First-principles data

Within r²SCAN-D4/SMD//B3LYP-D4, Ti–O bond cleavage in Ti(OH)₃-OTi(OH)₃ (a cluster model of TiO₂) by F⁻ in aqueous solution (3 further explicit waters, etchant at 1 mol/L, a path on which the metal first binds the new group) (remark: this method missed its lab check; the change with temperature is unreliable; the metal has fewer neighbors than in many solids, so may react far more easily than its film; the metal may hold too few waters; ωB97M-V's barriers on metals are below measured ones; forms with a further bridge, which can be much lower, were left out) is found to have a log10 of the Eyring rate per bond in s⁻¹ (80 °C, 1 mol/L of etchant) of 6.5. Within transition-state theory on rev-vdW-DF2//r²SCAN+rVV10, the reaction Ru(EtCp)2 → Ru(EtCp)* + EtCp* (Ru(EtCp)2 = bis(ethylcyclopentadienyl)ruthenium) at a full inhibitor layer of aniline (bound by aniline → C6H6N* + ½ H2; 2.0 per nm²) on clean Co(0001) surface (1.47 nm² cell, gas at 10 Pa) (remark: not checked against measurements; from a constrained structure, not a true saddle; the inhibitors move aside, over an unknown barrier; with estimated vibrations) is found to have a log10 of the rate constant of the reaction from the adsorbed state in s⁻¹ (250 °C) of -6.4. cyclic CH₂CH₂CH₂CH₂CHCH adsorbed on the Ir(111) surface was studied in detailed balance with unit sticking on r²SCAN+rVV10//rev-vdW-DF2 (remark: the same calculation in rev-vdW-DF2 missed its lab check on binding energies), where its log10 of the desorption rate constant in s⁻¹ (200 °C) equals -0.6, its log10 of the desorption rate constant in s⁻¹ (300 °C) equals 2.7 and its log10 of the desorption rate constant in s⁻¹ (400 °C) equals 4.9. Fe_W in 2H-WSe₂ was studied in DD-RSH-CAM (remark: this charge state isn't settled), where its distance from the Fe atom to its nearest neighbour, Se (charge 0) equals 2.54 Å, its displacement of the Fe atom from the lattice site (charge 0) equals 0.03 Å, its distance from the Fe atom to its nearest neighbour, Se (charge -1) equals 2.54 Å, its displacement of the Fe atom from the lattice site (charge -1) equals 0.07 Å, its distance from the Fe atom to its nearest neighbour, Se (charge -2) equals 2.52 Å and its displacement of the Fe atom from the lattice site (charge -2) equals 0.04 Å. Within harmonic transition-state theory on RPBE//rev-vdW-DF2, the reaction CH2NH2* → CH2* + NH2* on Al/Ir-terminated IrAl(110) is found to have a log10 of the forward rate constant in s⁻¹ (200 °C) of 1.3, a log10 of the forward rate constant in s⁻¹ (300 °C) of 3.4, a log10 of the forward rate constant in s⁻¹ (400 °C) of 4.8 and a log10 of the backward rate constant in s⁻¹ (300 °C, per site at unit coverages) of 4.7. Within harmonic transition-state theory on r²SCAN+rVV10//rev-vdW-DF2, the reaction Ni(Cp)* + O* → Ni(cyclo[CCHCHCHCH])* + OH* on Ni(111) (remark: the same calculation in rev-vdW-DF2 missed its lab check on barriers) is found to have a log10 of the forward rate constant in s⁻¹ (200 °C, per site at unit coverages) of 0.4, a log10 of the forward rate constant in s⁻¹ (300 °C, per site at unit coverages) of 2.5, a log10 of the forward rate constant in s⁻¹ (400 °C, per site at unit coverages) of 4.0 and a log10 of the backward rate constant in s⁻¹ (300 °C, per site at unit coverages) of 2.9. Within rev-vdW-DF2//r²SCAN+rVV10, the reaction O-SiMe3* + ZrCp(NMe2)3 → O-Zr(C5H5)(NMe2)2* + SiMe3(NMe2) (inhibitor's displacement; following O-H* + SiMe3(NMe2) → O-SiMe3* + HNMe2; the grafted Si is bonded to one O of the surface) on low-cristobalite SiO₂(101) with 4.9 single silanol groups per square nanometre (1.63 nm² cell) (remark: not checked against measurements; a lower path may exist) is found to have an activation barrier (from the adsorbed state) of 2.27 eV, a transition-state energy (relative to the separated reactants) of 1.24 eV and a reverse barrier (from the adsorbed products) of 0.79 eV. Mo deposition on a Mo(321) substrate by thermal ALD with sequential exposures to (η5-C5H5)2MoH2 and H₂O (doses: 10 Pa for 2 s then 100 Pa for 10 s, with 5 s purges) was studied in a mean-field microkinetic model on r²SCAN+rVV10//rev-vdW-DF2 (worse than guessing on published processes) (remark: this model missed its lab check; every site acts as a step edge in the model; the precursor already loosens a ligand as it lands; the model has no sink for the precursor's carbon, so any that stays limits growth; saturation is unsure, as dense layers rebuild the surface; no growth of Mo, with solid C favoured; that may be false, as this functional puts deposition too far uphill), where its net Mo growth per cycle (100 °C) equals 0.00 atoms/nm² and its net Mo growth per cycle (200 °C) equals 0.028 atoms/nm². Within HSE06, an N(Si)2 dangling-bond defect near the interfaces of Si₃N₄ with the polar faces of GaN (2.4 Å into the amorphous Si3N4 from interface 2, the N face, (000-1), of GaN against Si3N4, total charge 0, reaction: N-H + H′2 → N-H′ + HH′) (remark: one path at one site in one model; an end point may not be fully relaxed; more than one step, with one saddle converged; not checked against measurements) is found to have a reverse barrier of 1.10 eV. the aqueous oxidation of the Si-Si bond of Si(SiH3)2(OH)-SiH3 (a cluster model of silicon) by H2O2 with F⁻ (3 further explicit waters, etchant at 1 mol/L, its parts already together, multistep oxidation) was studied in ωB97M-V/SMD//B3LYP-D4 (remark: this method missed its lab check), where its Gibbs energy barrier at 25 °C (largest rise from the reactants or any minimum reached first) equals 78.0 kJ/mol and its log10 of the Eyring rate per bond in s⁻¹ (25 °C, 1 mol/L of preassociated etchant) equals -0.9. Se on N's site in beta-Si3N4 (P63/m) (on the 2c site with 3 Si neighbours at a mean 1.73 Å) was studied in DD-RSH-CAM, where its distance from the Se atom to its nearest neighbour, N (charge +3) equals 1.93 Å, its displacement of the Se atom from the lattice site (charge +3) equals 0.47 Å, its distance from the Se atom to its nearest neighbour, Si (charge +2) equals 2.25 Å, its displacement of the Se atom from the lattice site (charge +2) equals 0.01 Å, its distance from the Se atom to its nearest neighbour, Si (charge +1) equals 2.18 Å and its displacement of the Se atom from the lattice site (charge +1) equals 0.02 Å. the gas-phase reaction InF3(SMe2) → InF3 + Me2S was studied in r²SCAN-D4//PBE0-D3(BJ) (remark: this method missed its lab check), where its bond dissociation enthalpy at 298 K equals 129.4 kJ/mol. the gas-phase dissociative ionization e⁻ + GaMe2(SH) → GaMe(SH)⁺ + CH3 + 2 e⁻ was studied in r²SCAN-D4//ωB97X-D3(BJ) (remark: not checked against measurements), where its thermochemical threshold energy at 0 K equals 9.65 eV. A surface Ru atom (bonded to 9 Ru, and to Ti and Br of the adsorbate; level with the adsorbate-free surface's top heavy atom; one of 4 alike) beside intact adsorbed TiBr4 on clean Ru(0001) surface (coverage 0.99 per nm²) was studied in r²SCAN on r²SCAN+rVV10 geometries (remark: partly dissociated, with a bond stretched by over 18%), where its Bader charge of Ru (ground state) equals -0.14 e, its Bader charge of Ru (with the core hole, counting its charge) equals -0.39 e and its range of the initial-state Ru 3d5/2 shifts over the like atoms (highest less lowest) equals 0.16 eV. Within ωB97M-V/C-PCM//B3LYP-D4, the aqueous cleavage of the Ge-O bond of GeH2(SiH3)-OH (a cluster model of SiGe) by OH⁻ (3 further explicit waters, etchant at 1 mol/L, associative path) (remark: this method missed its lab check; the change with temperature is unreliable) is found to have a log10 of the Eyring rate per bond in s⁻¹ (80 °C, 1 mol/L of etchant) of 6.1. Within DD-r²SCAN, Hᵢ in 4H-SiC (P6₃mc, hexagonal) (net spin 1 μB at charge 0 and 0 μB at charge -1, in a metastable form at charge -1) (remark: one charge is never the lowest (negative U); from an extrapolated curve; such barriers missed their lab check, and real ones can be far lower) is found to have a classical capture barrier from the configuration-coordinate curves (hole capture at charge -1) of 0.29 eV. Within harmonic transition-state theory on rev-vdW-DF2, the reaction Al(N(CH3)2)(hfac)* → Al(N(CH3)2)* + hfac* on Al-terminated θ-CuAl2(001) (hfac: hexafluoroacetylacetonate) (remark: this method missed its lab check on barriers; the surface itself rearranges; the barrier may be too low, as DFT didn't follow the whole path; the barrier may be far too high, as the path may not begin at the reactant's lowest pose) is found to have a log10 of the backward rate constant in s⁻¹ (300 °C, per site at unit coverages) of 6.7. parallel-stacked bilayer H-MoTe₂ (AbA BcB) (under a vertical pressure of 0.5 GPa, sites lettered from the bottom, anions in capitals) was studied in HSE06 on r²SCAN+rVV10 geometries (remark: not checked against measurements), where its valence band maximum relative to the vacuum above (at K) equals -5.209 eV, its share of the valence band maximum on layer 1 from the bottom equals 1 %, its share of the valence band maximum on layer 2 from the bottom equals 99 %, its conduction band minimum relative to the vacuum above (at K) equals -3.756 eV, its share of the conduction band minimum on layer 1 from the bottom equals 100 % and its share of the conduction band minimum on layer 2 from the bottom equals 0.00 %. The reaction Sc* + Hhfac(g) → Sc(hfac)* + H* (on O) at a top Sc atom (originally bonded to 5 O) on clean Sc₂O₃(111) slab with the bixbyite structure (1.67 nm² cell) was studied in ωB97M-V//r²SCAN+rVV10 (remark: not checked against measurements; a state may be metastable), where its reaction energy of the ligand's uptake equals -2.94 eV. An O atom (bonded to 2 In, 1 Ga and 1 Zn; 2.74 Å from the defect) at an O vacancy (charge 0; the missing O was bonded to 2 In and 2 Zn; nearest metals In at 1.8 Å, In at 2.2 Å, Zn at 2.5 Å and Zn at 2.6 Å) in amorphous InGaZnO4 of low density (5.24 g/cm³) was studied in HSE06 on r²SCAN geometries (remark: such values missed their lab check; a learned potential made the glass), where its quadrupole coupling C_Q of ¹⁷O equals 3.45 MHz. SiH₃CH₃* dissociation to CH₃* and SiH₃* on the silicon-terminated (021) surface of C49-phase TiSi₂ (a < c < b setting) was studied in harmonic transition-state theory on RPBE//rev-vdW-DF2 (remark: the reactant is unbound in this method, so this means little), where its log10 of the forward rate constant in s⁻¹ (200 °C) equals -5.2, its log10 of the forward rate constant in s⁻¹ (300 °C) equals -2.2 and its log10 of the forward rate constant in s⁻¹ (400 °C) equals -0.2. Within r2SCAN, wurtzite Al₀.₆₇Sc₀.₃₃N with 2.08% Be on the cation sublattice and 2.08% O on the anion sublattice (stress-free, one quasi-random Al31Sc16BeN47O cell, single domain) (remark: not checked against measurements) is found to have a piezoelectric constant e33 of 2.46 C/m², a piezoelectric constant e31 of -0.67 C/m², a piezoelectric constant e15 of -0.22 C/m² and a piezoelectric constant e31,f of a clamped film of -2.16 C/m². Within PBE0-D3(BJ), the gas-phase reaction Al(SiH3)Cl2 → AlCl2 + SiH3 (remark: not checked against measurements) is found to have a bond dissociation enthalpy at 298 K of 284.7 kJ/mol and a reaction entropy at 298 K and 1 bar of 159 J/(mol K). Within PBEsol, polar orthorhombic (Pca21) Hf0.5Zr0.5O2 ((101) film at -1% biaxial strain, one quasi-random Hf16Zr16O64 cell, single domain, axis 1 the long one and 3 along the polarization as counted from fluorite) (remark: not checked against measurements) is found to have an elastic constant C44 of 90 GPa, an elastic constant C55 of 94 GPa and an elastic constant C66 of 134 GPa.